YPt$_{2}$Si$_{2}$ in P4/nmm, #129 by the RPA on the bulk modulus (on r2SCAN's orbitals) -> B$_{0}$ (RPA) 168 GPa
Rb$_{2}$SiCl$_{6}$ in Fm$\bar{3}$m, #225 by r2SCAN+rVV10 -> net spin moment 0.0 Bohr magnetons per atom